[r2SCAN meta-GGA] amorphous InGaZnO4 (cooled at 270 K/ps), Ga atom (bonded to 4 O at 1.84 to 1.87 Å) (the higher in coupling of 2 such), defect-free, quenched sample 2 (remark: such values missed their lab check; a learned potential made the glass): C_Q(⁷¹Ga) = 8.3 MHz, EFG tensor asymmetry = 0.43
[HSE06 on r2SCAN geometries] amorphous InGaO_x (In/Ga = 1/2), Ga atom (bonded to 4 O and 1 H; to 5 O without the defect; 1.82 Å from the defect) at an O vacancy holding one H (charge +1; as H on metal; the missing O was bonded to 4 Ga; nearest metals Ga at 1.8 Å, Ga at 2.0 Å, Ga at 2.2 Å, Ga at 2.2 Å and Ga at 3.3 Å) (remark: such values missed their lab check; a learned potential made the glass): C_Q(⁷¹Ga) = -15.5 MHz